DFT results

According to r²SCAN, CaBa2B18 [No. 123] has a formation energy of -0.5 eV per atom.

At the r²SCAN level, RuNb7 [No. 139] shows an electrons per atom (filled shells, Nb 4d) of 4.2, a band centre from the Fermi level (filled shells, Nb 4d) of -1.86 eV, an electrons per atom (filled shells, Ru 4d) of 7.2 and a band centre from the Fermi level (filled shells, Ru 4d) of -2.69 eV.

According to r2SCAN+U, CrAg2F7 [No. 15] has an elastic constant (C46) of 5.8 GPa.

At the r2SCAN+U shifted to the HSE06 gap level, CoSrTeO5 [No. 15] shows a refractive index at long wavelengths of 1.89, an electronic permittivity of 3.57, a refractive index at 589 nm of 1.94, a birefringence at long wavelengths of 0.053, a birefringence at 589 nm of 0.060 and a Abbe number of 25.

According to r²SCAN, La3Ge5 [No. 63] has a mean Bader basin volume (La) of 23.2 Å³ and a mean Bader basin volume (Ge) of 24.4 Å³.

According to r²SCAN, Rh3NiCa2 [No. 166] (remark: metallic, and in good metals electrons carry most of the heat) has a bulk over shear modulus of 2.34, a longitudinal sound speed of 5.26 km/s, a transverse sound speed of 2.74 km/s, a mean sound speed of 3.07 km/s, a Debye temperature of 356 K and a minimum lattice thermal conductivity of 0.91 W/(m K).

At the r²SCAN level, FePS [Pmn21] shows a states at the Fermi level of 0.15 per eV per atom.

At the r2SCAN + spin-orbit coupling level, Al2AsS4 [No. 126] shows a valence spin splitting of 0.00 meV, a valence spin splitting coefficient α of 0.00 eV Å, a conduction spin splitting of 0.00 meV and a conduction spin splitting coefficient α of 0.00 eV Å.

At the r²SCAN level, Zn2Au4Ag5 [No. 10] shows an electrons per atom (filled shells, Ag 4d) of 9.9, a band centre from the Fermi level (filled shells, Ag 4d) of -4.60 eV, an electrons per atom (filled shells, Au 5d) of 9.8, a band centre from the Fermi level (filled shells, Au 5d) of -4.71 eV, an electrons per atom (filled shells, Zn 3d) of 10 and a band centre from the Fermi level (filled shells, Zn 3d) of -7.86 eV.

At the r²SCAN level, Fe2YB2 [No. 139] shows an absorption of a small sphere in water (400 to 700 nm) of 14 μm²/μm³ and an absorption of a small sphere in water (700 to 1350 nm) of 5.8 μm²/μm³.

According to r2SCAN+rVV10, the 121Sb Mössbauer spectrum of Ba2MnPt3Sb4 [P-4m2] has a mean isomer shift against InSb of 0.62 mm/s.

According to r2SCAN+rVV10 shifted to the HSE06 gap, Ga2MgTe4 [No. 166] has a calculated onset above band gap of 0.65 eV, an onset of direct absorption at 10 per μm of 2.47 eV, a direct absorption at 589 nm of 3.1 per μm and an efficiency of an ideal solar cell 0.5 μm thick by direct absorption of 13.6 %.